When TiPd4Pt (Cmmm) is calculated with r2SCAN, the bulk modulus is 200 GPa.